Crystal  Space group  Theory  Te-site bond distance averaged over the first neighbor shell [Å]
CdPSeTe2  C2/m  HSE06+D3  2.433